Calculated properties

Crystal  System  Theory  Remark  O 1s BE shift (initial state only) vs. mean O BE of the defect-free film [eV]  Initial-state O 1s core-level binding energy shift relative to the same atom in the defect-free structure [eV]
amorphous InGaZnO4 (cooled at 3 K/ps)  O atom (neighbours Ga at 2.01 Å (which has 5 O), In at 2.06 Å (5 O), Zn at 2.10 Å (4 O), In at 2.19 Å (6 O); 3.85 Å from the defect) at interstitial H (charge -1; as H on metal; nearest metals In at 1.8 Å, Ga at 2.1 Å, Ga at 2.6 Å, Ga at 2.8 Å and Ga at 2.8 Å)  r2SCAN  not checked against measurements; a learned potential made the glass; usually not the lowest form at this charge; includes a lasting rearrangement of the glass; without the cell's charged background, about 0.2 eV higher per unit of positive charge; with the core hole its sign may differ  0.12  -0.43
amorphous Ga2O3  O atom (bonded to 3 Ga; 2.76 Å from the defect) at interstitial H (charge -1; as a hydroxyl; nearest metals Ga at 2.4 Å, Ga at 2.6 Å, Ga at 2.7 Å, Ga at 2.8 Å and Ga at 2.9 Å)  r2SCAN  not checked against measurements; a learned potential made the glass; metals trap two of the electrons, and in HSE06 such forms are almost never as stable as charge +1; includes a lasting rearrangement of the glass; without the cell's charged background, about 0.2 eV higher per unit of positive charge; with the core hole its sign may differ  -0.38  -0.25